First-principles data

In on Nb's site in B-Nb2O5 [C2/c] was studied in r2SCAN meta-GGA, where its Bader charge of the In atom (defect charge 0) equals 2.06 e and its Bader charge of the In atom (defect charge -2) equals 2.07 e.
Within r2SCAN+rVV10, a top In atom (originally bonded to 5 O) carrying 1 OCH3 (the surface has 1 H on its O atoms) on adsorbate-free In2O3(111) (bixbyite) (surface unit cell of 1.78 nm²) (remark: a state may be metastable) is found to have a Bader charge of the In atom of 1.95 e, a total Bader charge of the ligands of -0.69 e, an outward displacement of the In atom of 0.15 Å, a length of the In atom's shortest bond to the surface of 2.14 Å and a number of the In atom's remaining bonds to the surface of 5.
Within r2SCAN meta-GGA, indium substituting for cerium (In_Ce) in ceria (CeO2) [Fm-3m, cubic] (remark: this charge state isn't settled) is found to have a Bader charge of the In atom (defect charge +3) of 2.03 e.
Within r2SCAN+rVV10, a top In atom (originally bonded to 6 F) carrying 2 CH3 (the surface has 2 F fewer) on InF3(01-12) (1.17 nm² cell) (remark: a state may be metastable) is found to have a Bader charge of the In atom of 1.84 e, a total Bader charge of the ligands of -0.55 e, an outward displacement of the In atom of 0.38 Å, a length of the In atom's shortest bond to the surface of 2.10 Å and a number of the In atom's remaining bonds to the surface of 4.